{"compound": "MnLaF5", "space_group": "C2/c", "method": "hybrid DFT (HSE06)", "remark": "not the ground state", "length of lattice vector a [angstrom]": 9.516, "lattice parameter b [angstrom]": 6.988, "c-axis length [angstrom]": 8.060}
{"compound": "AlAg2PtMo12", "space_group": "P2/m", "system": "Vac_Mo^× (next to 2 Ag, 1 Al, 10 Mo and 1 Pt), 32-atom supercell, referenced to the pure elements", "method": "DFT (r2SCAN)", "ΔEf [eV]": 2.62}
{"compound": "ZnCdSeTe(010)", "space_group": "Cc", "system": "film 8.6 angstroms in thickness", "method": "hybrid DFT (HSE06)", "calculated Eg (direct) [eV]": 2.410}
{"compound": "Zn3ZrSc", "system": "(010)-oriented film, thickness t ≈ 13 Å (ordered-cell indices)", "method": "GAM", "electron work function [eV]": 2.85}
{"compound": "Ga2Ca2Sr", "space_group": "I4/mmm", "method": "r²SCAN+SOC", "electronic DOS in a window of about ±0.2 eV centered on the Fermi energy [states/eV per atom]": 0.739}
{"compound": "TaPtCuZn", "space_group": "F-43m", "system": "(110) surface, 13.0 Å film", "method": "DFT (r2SCAN)", "electron work function [eV]": 4.63}
{"compound": "AlZr5Sb3", "space_group": "P63/mcm", "system": "Hg_Al, 1 out of 4", "method": "DFT (LDA)", "electronic DOS in a window of about ±0.4 eV centered on the Fermi energy [states/eV per atom]": 0.505}
{"compound": "Ga2AgCuV4", "space_group": "Pm", "method": "DFT (r2SCAN)", "B0 [GPa]": 152}
{"compound": "Ag4Al3", "space_group": "P1", "system": "neutral Ag vacancy (site 4 of 4), 28-atom cell, Al-rich", "method": "DFT (LDA)", "remark": "doubtful: it includes the strain energy of another functional's geometry", "ΔEf [eV]": 1.02}
{"compound": "Ga7N3As4", "space_group": "R3", "system": "P_N, 1 out of 6", "method": "DFT (r2SCAN)", "length of lattice vector a [angstrom]": 9.735, "c-axis length [angstrom]": 9.051, "average distance from the dopant site to its 4 nearest neighbors [angstrom]": 2.334, "change in average atomic volume [%]": 4.256}
{"compound": "Pb6Se5Te", "space_group": "Pmmm", "system": "S_Se (site 2 of 3), 1 out of 20", "method": "DFT (r2SCAN)", "energy of substitution [eV]": 0.07}
{"compound": "GaAl3Cu4Y2", "space_group": "Amm2", "method": "PET-OMAD-S (machine-learned potential)", "ΔEf [eV per atom]": -0.40}